[G0W0 from r2SCAN + r2SCAN relaxation energies] tetragonal PbTiO3 (space group P4mm), P on O's site, on the 2c site with 2 Ti neighbours at a mean 1.97 Å (remark: an unsure finite-size correction; a charge may not be stable; the host's gap is unsure; not converged with the cell's size; not checked against measurements): charge-state transition level (7+/6+) referenced to the VBM = 1.60 eV, charge-state transition level (6+/5+) referenced to the VBM = 1.58 eV
[PBEsol (partly with r2SCAN force constants) + T-matrix and Boltzmann transport] β-Ga2O3 (space group C2/m), Br on O's site, threefold (two octahedral Ga neighbors) O site, charge +1, no free-carrier scattering, 1e20 defects/cm³, 300 K, relaxation-time approximation (remark: the same calculation in r2SCAN missed its lab check on dopants that give free carriers; the defect's scattering is probably a little low): cut-off frequency below which phonon modes account for 50% of the lattice heat conduction = 2.0 THz, phonon mean free path at 50% cumulative thermal conductivity = 69 nm
[PBEsol ΔSCF on r2SCAN+rVV10 geometries] Ru(0001) (clean surface), C atom (bonded to 3 H and C; one of 4 alike) of intact adsorbed Hf(OEt)4, 0.63 nm⁻² coverage (remark: its lab check passed, but had no case like this): C 1s binding energy (referenced to the Fermi level, calibrated to one measured line) = 284.29 eV
[r²SCAN] amorphous oxide of Ga and Zn in the atomic ratio 2:1, Zn atom (bonded to 3 O at 1.90 to 1.94 Å), defect-free quenched configuration #3 (remark: such values missed their lab check; a learned potential made the glass): ⁶⁷Zn NQCC (C_Q) = 48.9 MHz, EFG asymmetry parameter η = 0.34
[r²SCAN] amorphous In-Ga-Zn-O (In:Ga:Zn = 1:4:1), O atom (bonded to 3 Ga and 1 Zn; 3.63 Å from the defect) at an O vacancy (charge +2; the missing O was bonded to 1 In and 3 Ga; nearest metals Ga at 2.1 Å, Ga at 2.2 Å, Ga at 2.3 Å, In at 2.5 Å and Ga at 3.1 Å) (remark: such values missed their lab check; a learned potential made the glass; includes a lasting rearrangement of the glass): ¹⁷O quadrupolar coupling constant C_Q = 3.67 MHz, EFG asymmetry parameter η = 0.74
[HSE06 on r2SCAN geometries] amorphous oxide of In and Zn in the atomic ratio 2:1, O atom (bonded to 3 In and 1 Zn; 3.48 Å from the defect) at an O vacancy (charge 0; the missing O was bonded to 3 In; nearest metals In at 1.6 Å, In at 2.0 Å, In at 2.4 Å, Zn at 3.1 Å and In at 3.5 Å) (remark: such values missed their lab check; a learned potential made the glass): ¹⁷O quadrupolar coupling constant C_Q = 3.01 MHz
[r²SCAN] InGaZnO₄ (amorphous, low density, 5.24 g/cm³), In atom (neighbours O at 2.05, 2.06, 2.17 and 2.24 Å; nearest metal Zn at 3.00 Å; 4.99 Å from the defect) at an O vacancy with one H 3.9 Å away (charge 0; as H on metal; the missing O was bonded to 1 In, 2 Ga and 1 Zn; the metals nearest to the vacant site are In at 2.0 Å, Zn at 2.3 Å, Zn at 2.4 Å, In at 2.6 Å and Zn at 3.5 Å) (remark: not checked against measurements; a learned potential made the glass; it may ionize in a larger cell; this method's Ga and In couplings were 30 to 70% too small in two measured radicals; the isotropic part lacks core polarization; this form is never the stable one in HSE06): ¹¹⁵In Fermi contact hyperfine coupling = 266 MHz, smallest-magnitude principal value of the ¹¹⁵In hyperfine tensor = 264 MHz, ¹¹⁵In HFCC (intermediate-magnitude principal component) = 264 MHz, ¹¹⁵In hyperfine coupling tensor principal component (largest in magnitude) = 269 MHz
[r2SCAN+rVV10] GaN(101̄0):NH₂,H (one NH₂ per top Ga, one H per top N) + 8.1 HF nm⁻², lateral cell area of 0.99 nm²: mean Bader charge per added hydrogen atom bonded to 1 N = 0.46 e, mean H-N bond length for added hydrogen bonded to 1 N = 1.042 Å
[HSE06-D3(BJ)//r2SCAN+rVV10] otherwise adsorbate-free β2(2×4) GaAs(001), reaction In(CH3)2* → InCH3* + CH3* (decomposition of an adsorbed fragment; the group's CH3 moves to a surface As atom that is bonded to its site, and its In atom bonds to a surface As atom that is two bonds from its site) at a threefold atom at the trench's edge and the dimer atom that it bears (Ga-CH3 and As-In(CH3)2), 2.55 nm² slab cell (remark: r2SCAN+rVV10 missed its lab check on barriers; other bonds change too; the saddle covers only part of the step; the surface rearranged as it relaxed): activation energy = 2.33 eV
[binary-encounter-Bethe (BEB) theory on G0W0 levels//ωB97X-D3(BJ)] gaseous Nb(SiH3)Cl4, name: tetrachloro(silyl)niobium (remark: not checked against measurements): maximum total electron-impact ionization cross section = 22.9 Å², electron kinetic energy at the ionisation cross-section peak (E_peak) = 66 eV
[r2SCAN+rVV10] bare α-Al2O3(0001), reaction WF5* → WF4* + F* (further dissociation; following WF6 → WF5* + F*; the grafted W is bonded to three O of the surface), 1.37 nm² cell (remark: the starting surface has a lower form): zero-point vibrational energy correction to the barrier height = -0.01 eV, ZPE(final state) − ZPE(initial state) = -0.01 eV
[HSE] trivalent Si center back-bonded to two N atoms and one O atom near the Si(001)/Si₄O₅N₂ interface, 1.9 Å into the amorphous Si4O5N2 from interface 1, total charge +1, reaction: Si-H → bare Si + H on a nearby anion (remark: one path at one site in one model; not checked against measurements): product-state energy relative to the isolated neutral passivated site and a hole at the top of the Si valence band = 2.55 eV
[HSE] single germanium vacancy near the boundary between SiO₂ and (001) Si₀.₅Ge₀.₅ pseudomorphically strained to silicon, distance into Si₀.₅Ge₀.₅ from interface 2: 9.0 Å, first coordination shell of 2 Ge and 2 Si (remark: one site in one model): net spin moment, q = -1 = 1 μ_B, smallest Si-Ge spacing across the vacancy for defect charge -1 = 3.00 Å, largest atomic Hirshfeld spin population, on Si, charge state -1 = 0.23 μ_B
[LAK + Landauer transport] zinc at a Σ13 (510)[001] symmetrical tilt grain boundary in body-centered cubic molybdenum, sitting substitutionally on Mo positions, solute excess counted as 1.32 solute atoms per nm² (remark: the same calculation in r2SCAN missed its lab check on pure metals' clean boundaries; may not be converged): change in specific resistance relative to the clean grain boundary = 0.073 fΩ m², AR = 0.698 fΩ m², mean electron reflectivity = 45.4 %, areal Landauer conductance = 0.6505 ×10¹⁵ S/m²
[RPBE] adsorbed Bi monomer at a type-B step (triangular microfacet) on Ir(111) (remark: the same calculation in r2SCAN+rVV10 missed its lab check on metal adatoms): adatom adsorption energy at the lower step edge, referenced to the isolated atom (negative if bound) = -4.138 eV
[HSE06 on r2SCAN geometries] amorphous In-Ga-Zn-O (In:Ga:Zn = 1:2:1), O atom (bonded to 1 In and 2 Ga at 1.84 to 2.18 Å), defect-free quenched configuration #5 (remark: such values missed their lab check; a learned potential made the glass): ¹⁷O quadrupolar coupling constant C_Q = 6.01 MHz
[LAK with a full core hole on r2SCAN geometries] amorphous oxide of In and Ga in the atomic ratio 1:5, O atom (neighbours Ga at 1.90 Å (which has 4 O), Ga at 1.98 Å (4 O), Ga at 2.01 Å (4 O); 1.87 Å from the defect) at an O vacancy (charge +2; the missing O was bonded to 3 Ga; nearest metals Ga at 1.8 Å, Ga at 1.9 Å, Ga at 3.3 Å, Ga at 3.5 Å and Ga at 3.6 Å), broadening width 1 eV, energies corrected to reproduce the experimental peak in ZnO (remark: such values missed their lab check; a learned potential made the glass; includes a lasting rearrangement of the glass): energy position of peak 5 of 5 in the O K-edge X-ray absorption near-edge structure = 546.4 eV
[r²SCAN] In₂O₃ (amorphous), In atom (bonded to 5 O; 3.86 Å from the defect) at an O vacancy holding one H (charge +1; as H on metal; the missing O was bonded to 4 In; nearest metals In at 2.2 Å, In at 2.3 Å, In at 2.3 Å, In at 2.6 Å and In at 3.9 Å) (remark: such values missed their lab check, which had only other elements; a learned potential made the glass): ¹¹⁵In NQCC (C_Q) = -195 MHz, EFG asymmetry parameter η = 0.45
[LAK on r2SCAN geometries] amorphous In-Ga-Zn-O (In:Ga:Zn = 2:1:2), Zn atom (bonded to 4 O; 3.61 Å from the defect) at interstitial H (charge -1; as H on metal; nearest metals Ga at 1.6 Å, Ga at 1.9 Å, Zn at 3.1 Å, In at 3.1 Å and Ga at 3.4 Å) (remark: such values missed their lab check; a learned potential made the glass; usually not the lowest form at this charge; includes a lasting rearrangement of the glass): ⁶⁷Zn NQCC (C_Q) = 17.3 MHz
[harmonic transition-state theory on RPBE//rev-vdW-DF2] the reaction Hacac* → acac* + H* on Co/Si-terminated CoSi2(110), Hacac: acetylacetone (enol), acac: acetylacetonate (remark: the reactant is unbound in this method, so this means little): base-10 logarithm of the forward reaction rate constant in s⁻¹ at 200 °C = 9.4, base-10 logarithm of the forward reaction rate constant in s⁻¹ at 300 °C = 10.1, base-10 logarithm of the forward reaction rate constant in s⁻¹ at 400 °C = 10.7
[HSE06-D3(BJ)//r2SCAN+rVV10 with a CCSD(T) cluster correction] β-Si₃N₄(0001) with a mixed termination of 6.0 NH₂ nm⁻² and 6.0 NH nm⁻², etch step (*N)2(*NH)SiCl + HF(g) + H2O(g) → (*N)2(*NH)SiF + HCl(g) + H2O(g) (HF replacing Cl, with H2O as the proton's relay), periodic slab with a lateral area of 1.50 nm² (remark: r2SCAN+rVV10 missed its lab check on barriers; a higher saddle may lie on the way): activation energy from the adsorbed state = 2.25 eV
[HSE] 4H-SiC (space group #186), pair made of Si-site Sc and Si-site vanadium, 4H polytype, charge -1, spin 1/2, on the quasi-cubic site of Si and the quasi-cubic site of Si, about C1 symmetry, nucleus: Sc with 4 C at 2.10 to 2.14 Å, part of the defect, 3.09 Å from the atom with the most spin: Voronoi atomic spin population ρ = -0.007 electrons, PAW-sphere s spin population of the atom = -0.001 electrons, atomic p spin population ρp (PAW sphere) = -0.002 electrons, d-orbital spin population in the atom's PAW sphere = -0.008 electrons
[rev-vdW-DF2] solid Mn(hfac)2(H2O)2, molecular crystal, space group C2/c, 2 formula units per primitive cell, an ordered model of a disordered crystal: mass per unit volume = 2.030 g/cc, unique-axis cell parameter = 8.003 Å
[DD-r2SCAN] α-quartz GeO₂, H in an interstitial position, spin state with total moment 0 μB for defect charge +1 and 1 μB for defect charge 0 (remark: one charge is never the lowest (negative U); from an extrapolated curve; such barriers missed their lab check, and real ones can be far lower): classical activation energy for electron capture at charge +1, from the CC diagram = 0.12 eV, Marcus barrier for electron capture in charge state +1 = 0.13 eV, ΔEb for h⁺ capture (Marcus), initial charge state 0 = 1.70 eV
[GGA-PBEsol] S at the asymmetric 82° grain boundary (-1 3 -2)/(-1 0 1) in C54 TiSi2, lowest arrangement found, 4.97 solute atoms per nm², with a the shortest axis and c the longest (remark: not checked against measurements; the solute changed the boundary's structure; counted from an added atom in the bulk, though it's lower there on a host's site; a lower structure may exist): segregation energy from an interstitial site in bulk TiSi2 (negative if bound) (mean per solute atom) = -2.48 eV
[optB88-vdW//rev-vdW-DF2] F* on Al/Cu-terminated η2-CuAl(001) (b < c < a), simulation cell of 1.23 nm² in the surface plane (remark: not checked against measurements): mean energy of formation per adsorbate from F₂(g) at 0.8 per nm² = -4.74 eV, mean energy of formation per adsorbate from F₂(g) at 2.4 per nm² = -4.67 eV, mean energy of formation per adsorbate from F₂(g) at 4.1 per nm² = -4.59 eV
[HSE06 on r2SCAN geometries] BAs (space group #216), stretched along [111] with all other stress components relaxed to a constant 4 GPa hydrostatic pressure, stress and strain in excess of their hydrostatic values (remark: on a coarse k-mesh that may miss the band edges): energy gap Eg at the strain of maximum r2SCAN stress = 0.96 eV
[r2SCAN-D4/SMD//B3LYP-D4] Si–H bond oxidation in SiH₃-H by aqueous H₂SO₅, 3 extra explicit H2O, preassociated etchant at 1 mol/L, concerted oxidation (remark: this method missed its lab check; the change with temperature is unreliable; B3LYP-D4 and ωB97M-V disagree, so the saddle may be misplaced): log10(k_Eyring/s⁻¹) per bond at 80 °C with 1 mol/L pre-associated etchant = -1.2, log10(k_Eyring/s⁻¹) per bond at 130 °C with 1 mol/L pre-associated etchant = -0.3
[r2SCAN+rVV10] Si (001) (2×1 phase, H-capped elsewhere), band of the antisymmetric Ge-H stretch of GeH3 bonded to Ge (2 modes per cell) at the reacting site after the step Ge2H6(g) → Ge2H5* + H* (at the two atoms of one dimer (bare Ge and bare Ge)), lateral cell size 2.4 nm² (remark: the product may have lower forms): harmonic freq. (intensity-weighted avg.) = 2152 1/cm, band position with Morse anharmonic correction = 2075 1/cm, harmonic frequency ω of the deuterated analog (D for H) = 1534 1/cm
[GGA-PBEsol] AlN(10-10), with one F on each top Al and one H on each top N, band of the antisymmetric Al-N stretch of NH bonded to three Al (7 modes per cell), lateral cell size 0.9 nm² (remark: not checked against measurements; rough, from few k-points): IIR per cell (in-plane, x + y) = 2000 km/mol
[r2SCAN+rVV10//rev-vdW-DF2] cleavage of adsorbed AlH₂(hfac) into surface-bound AlH₂ and hexafluoroacetylacetonate fragments on Cu(111), hfac: hexafluoroacetylacetonate (remark: the same calculation in rev-vdW-DF2 missed its lab check; DFT didn't follow the whole path): ETS − E(gas-phase reactant) = -0.20 eV
[r2SCAN on HSE06 geometries] monoclinic ZrO2 (space group P21/c), N on O's site next to Ti on Zr's site, charge +2, spin 1/2, on the O site with 3 Zr at a mean 2.09 Å, about C1 symmetry, nucleus: Zr with 7 O at 2.07 to 2.28 Å, 3.12 Å from the atom with the most spin (remark: not checked against measurements): quadrupole interaction constant eQV_zz/h for zirconium-91 = -40.2 MHz